Computed values

| Formula | Space group | System | Theory | Result | experiment |
|---|---|---|---|---|---|
| CoPt$_3$Ni$_4$ | C2/m, monoclinic | - | SevenNet-l3i5 (machine-learned potential) | formation energy 0.00 eV/atom | - |
| CsIBr$_6$ | P$\bar{1}$, triclinic | P1 starting geometry | r²SCAN | calculated smallest direct gap 2.071 eV | - |
| Li$_2$AgAuAs$_4$ | P1, triclinic | - | PET-MAD-S 1.6 (machine-learned potential) | bulk modulus 39 GPa | - |
| Heusler VCo$_2$Ga | - | - | PBEsol+SOC | net magnetic moment 0.50 μB/atom | saturation moment per atom = 0.487 μB (at 4.2 or 5 K) |